Computed values

Formula  Space group  System  Method  Remark  Result
Nb₂W₂S₅Se₃  P3m1  -  PBE+D3(BJ)  doubtful  density of states within about 0.4 eV of the Fermi level 0.367 states/eV per atom
TiPtSi  Pnma  (010) surface, film 9.4 angstroms in thickness  HSEsol  -  work function 4.84 eV
TaZrS₄  P2/m  2D form, 2 monolayers  DFT-PBE  -  density of states within about 0.2 eV of the Fermi level 0.369 states/eV per atom
SnSiO4  I-4  -  DFT-PBEsol  -  volume 17.8 Å³/atom